First-principles data

Task: estimate the DFT (PBEsol) result for a slab model of the (001) surface of RaCrS₂ (about 9 Å thick, orientation given in the ordered crystal's axes, with tellurium in place of the outermost sulfur).
Answer: mean NN distance 2.750 Å, distance between the outermost atomic planes 7.122 Å and dNN between a substituted site and the rest of the film 2.753 Å

Task: estimate the PBEsol+DMFT result for TaCo2B4 (space group Immm).
Answer: largest long-lived d-shell local moment in the paramagnetic state 0.069 μB, maximum short-time (τ = 0) d-shell moment 1.417 μB and ratio of the quasiparticle effective mass to the band mass 1.230

Q: What does DFT (PBEsol) give for Co₂CuAl₃ (space group P4/mmm)?
A: The lowest ω_opt(Γ) (< 0 if imaginary) is 136.1 1/cm.

Q: What does DFT (r2SCAN) give for W substituting for Cr in CrFeAs (space group P-62m) (1 in 9) (remark: not the ground state; doubtful: it includes the strain energy of another functional's geometry)?
A: The substitution energy is 0.3 eV.